Simulation summary

r2SCAN run on SrLa2Pd2 [P4/mbm] finished: minimum Pd–Pd interatomic distance = 2.99 Å, shortest La–Pd distance = 3.16 Å, shortest Sr–Pd distance = 3.23 Å
r2SCAN run on Bi2CuVO7 [P-1] finished: electron effective mass at 22° from the normal to the bc plane = 1.0 m₀, electron effective mass me* (13° off the b-axis) = 2.1 m₀
r2SCAN+rVV10 run on UTe4Br5 [P-1] finished: ΔHf = -0.9 eV/atom
r2SCAN+rVV10 run on C₂₆H₂₈Cl₂CuN₄O₈ [#2] finished: E_VBM − E_VBM(opposite spin) = 0.65 eV, spin splitting between the conduction band edges = 1.53 eV
r2SCAN run on Lu₄Zn₅Ge₆ [#36] finished: number of electrons in occupied 4s states per Ge atom = 1.4, mean energy of the filled germanium 4s states measured from the Fermi level = -9.38 eV, number of electrons in occupied 4p states per Ge atom = 3.5, mean energy of the filled germanium 4p states measured from the Fermi level = -3.34 eV
r2SCAN run on YGeS [#139] finished: number of electrons in occupied 4d states per Y atom = 1.9, number of electrons in occupied 4s states per Ge atom = 1.4, mean energy of the filled germanium 4s states measured from the Fermi level = -8.03 eV, number of electrons in occupied 4p states per Ge atom = 2.7, number of electrons in occupied 3p states per S atom = 4.7, mean energy of the filled sulfur 3p states measured from the Fermi level = -3.47 eV
r2SCAN run on BaOsO₅ [#44] finished: n-type DOS effective mass = 6.7 m₀, effective density of states for electrons at T = 300 K = 4.4e+20 cm^-3, energy difference between the first and second conduction bands = 0.14 eV, hole effective mass mh* = 6.7 m₀, valence band DOS mass = 8.1 m₀, VB effective density of states at 300 K = 5.8e+20 cm^-3
HSE06 run on KAgZnSe₂ [#67] finished: calculated minimum vertical gap between the valence and conduction bands = 2.25 eV, calculated Eg^SOC = 2.25 eV
r2SCAN shifted to the HSE06 gap run on NaNiIO₆ [#149] finished: long-wavelength index of refraction = 2.16, electronic dielectric constant = 4.65, refractive index n (λ = 589 nm) = 2.29, static electronic birefringence = 0.320, birefringence value (Δn) at λ = 589 nm = 0.412, Abbe number = 10
r2SCAN run on BaAg₄Ge [#63] finished: number of electrons in occupied 4p states per Ge atom = 3.7, mean energy of the filled germanium 4p states measured from the Fermi level = -2.29 eV
r2SCAN+rVV10 shifted to the HSE06 gap run on Na₃Y₂ScTe₆ [#12] finished: refractive index n for 589 nm light polarised normal to (001) = 2.78, refractive index at 589 nm for light polarized along b = 3.17, refractive index along the a axis at 589 nm = 3.18
r2SCAN + SOC run on Ba₄SbAsCl₂ [#10] finished: magnitude of the valence-band spin splitting = 0.00 meV, VB spin-splitting coefficient α = 0.00 eV Å, conduction-band spin splitting = 0.00 meV, spin-splitting parameter α of the conduction band = 0.00 eV Å